r²SCAN+D3(BJ) gives Rb<sub>2</sub>ZrCl<sub>6</sub> in #148 a formation energy of -2.3 eV/atom.
TPSS gives Ta<sub>3</sub>Mo in #63 (with the lattice vectors of V<sub>3</sub>Mo) a density of states within about 0.2 eV of the Fermi level of 0.753 states/eV per atom.
PBEsol predicts that NbPt3 in Pm-3m (on the lattice of NbRh3) has a density of states within about 0.2 eV of the Fermi level of 1.206 states/eV per atom and a mean Fermi velocity of 2.830 10⁵ m/s.
r²SCANh gives CuAgGeS<sub>2</sub>Te in #8 (under biaxial strain of +3% in the (010) plane) a volume of 24 Å³/atom.
PBEsol predicts that NbCuZn in #63 has a bulk modulus of 169 GPa.
r2SCAN predicts that Pb<sub>2</sub>CdS<sub>2</sub>Se in #8 (under biaxial strain of +2% in the (001) plane) (remark: without LO-TO splitting) has a highest zone-center phonon of 255 cm-1.
rVV10 predicts that Lu<sub>3</sub>H<sub>3</sub>I<sub>2</sub>ClBr<sub>3</sub> in #8 (remark: doubtful) has an electron effective mass of 0.74 m_e.
r2SCAN gives CaLa<sub>2</sub>SnO<sub>6</sub> in #146 a hole mass (harmonic mean over directions) of 1.433 m_e, a shear modulus (Hill average) of 54.13 GPa, a Young's modulus (Hill average) of 138.8 GPa, an elastic constant C11 of 237.7 GPa and an elastic constant C12 of 115.9 GPa.
MS2 predicts that Ge<sub>2</sub>Si in #141 (+2% biaxial strain in (110), no Poisson relaxation) has a computed smallest direct gap of 0.880 eV.
In experiments on unstrained AgF (phase not stated), the band gap is 2.8 eV (single crystal, indirect). HSE06 predicts that AgF in #194 (under biaxial strain of -2.4% in the (0001) plane) (remark: doubtful: it relaxed to a cell whose proportions differ from the given one's by over 8%) has a computed band gap of 1.6 eV.
HSE06 predicts that SrNbO<sub>3</sub> in #127 (remark: doubtful: it includes the strain energy of another functional's geometry) has an energy relative to the I4/mcm structure of -5.19 meV/atom.
r2SCAN gives NiPb<sub>4</sub> in #69 a density of states within about 0.4 eV of the Fermi level of 0.565 states/eV per atom and a highest zone-centre vibration of the computed cell of 132.9 cm⁻¹.